Simulation summary

HSE06 at r²SCAN's lattice gives a boron-for-gallium substitution complexed with a sulfur-for-nitrogen substitution in wurtzite gallium nitride in P6_3mc, #186 (charge +1, Cs symmetry, local vibrational mode: the 3rd highest of 8) (remark: may lie within the host's longitudinal optical band) a harmonic vibrational frequency of 764 cm⁻¹.